Calculated properties

GGA-PBEsol run on Al (space group Fm-3m), He migration by the interstitial mechanism, path: the lowest for long-range travel (remark: a rival form or path lies close; this method missed its lab check) finished: ΔVm (> 0 if the migration barrier rises under compression) = 2.5 Å^3, strain derivative of the migration barrier for biaxial strain in the (111) plane (tensile positive), minimum over orientations = -65 meV/%, rate of change of the diffusion barrier with equibiaxial tensile strain in the (111) plane, highest value over orientations = 2 meV/%, strain coefficient of the migration energy under uniaxial tension along [100] = -4 meV/%
r²SCAN run on monoclinic HfZrO4 (space group Pc, #7), interstitial zinc (Zn(i)) diffusion, an ordered alloy, path: the lowest for long-range travel along one line, charge +2 (remark: a rival form or path lies close; not checked against measurements) finished: ΔVm (> 0 if the migration barrier rises under compression) = 1.2 Å^3, slope of migration energy vs. tensile biaxial strain in the (001) plane = -39 meV/%, strain coefficient of the migration energy under uniaxial tension along [100] = -39 meV/%
r²SCAN run on monoclinic ZrO2 (space group P21/c, #14), interstitial manganese (Mn(i)) diffusion, path: the lowest for long-range travel along one line, charge +3 (remark: a rival form or path lies close; not checked against measurements) finished: ΔVm (> 0 if the migration barrier rises under compression) = 7.4 Å^3
HSE06 run on cubic MgO (space group Fm-3m, #225), interstitial phosphorus (P(i)) diffusion, path: the lowest for long-range travel, charge +3 (remark: a rival form or path lies close; not checked against measurements) finished: ΔVm (> 0 if the migration barrier rises under compression) = 3.9 Å^3, strain derivative of the migration barrier for biaxial strain in the (001) plane (tensile positive), minimum over orientations = -157 meV/%, rate of change of the diffusion barrier with equibiaxial tensile strain in the (001) plane, highest value over orientations = -6 meV/%, min. dE_m/dε over orientations (uniaxial stress ∥ [110], tensile ε > 0) = -124 meV/%, largest (most positive) strain coefficient of the migration energy among orientations, under uniaxial tension along [110] = 55 meV/%
r²SCAN run on wurtzite GaN (space group P63mc), Mg migration by the interstitial mechanism, path: the lowest for long-range travel, charge +2 (remark: a rival form or path lies close; not checked against measurements) finished: ΔVm (> 0 if the migration barrier rises under compression) = 5.3 Å^3, slope of migration energy vs. tensile biaxial strain in the (001) plane = -175 meV/%, strain coefficient of the migration energy under uniaxial tension along [100] = -59 meV/%
HSE06 run on 4H-SiC, nitrogen–vacancy pair moving on the carbon sublattice, path: the lowest for long-range travel within one plane, charge +2 (remark: a rival form or path lies close; the pair may not be bound; not checked against measurements) finished: ΔVm (> 0 if the migration barrier rises under compression) = 3.8 Å^3
HSE06 run on bixbyite In2O3 (space group Ia-3), Zr migration by the vacancy mechanism, path: the lowest for long-range travel, on In's site, paired with a vacancy of In, charge -2 (remark: a rival form or path lies close; not checked against measurements) finished: ΔVm (> 0 if the migration barrier rises under compression) = -1.8 Å^3, strain derivative of the migration barrier for biaxial strain in the (001) plane (tensile positive), minimum over orientations = -132 meV/%, rate of change of the diffusion barrier with equibiaxial tensile strain in the (001) plane, highest value over orientations = 131 meV/%, min. dE_m/dε over orientations (uniaxial stress ∥ [110], tensile ε > 0) = -73 meV/%, largest (most positive) strain coefficient of the migration energy among orientations, under uniaxial tension along [110] = 108 meV/%
GGA-PBEsol run on bcc Nb, interstitial carbon (C(i)) diffusion, path: the lowest for long-range travel (remark: an unconfirmed saddle; this method missed its lab check) finished: ΔVm (> 0 if the migration barrier rises under compression) = 0.8 Å^3